DFT results

| Compound | Symmetry | Method | Shear modulus of elasticity [GPa] | Elastic modulus (E) [GPa] |
|---|---|---|---|---|
| tetragonal SrGa3Ge | No. 107 | r2SCAN | 22 | 59 |
| CoTi2S4 | C2/m | r2SCAN | 60 | 146 |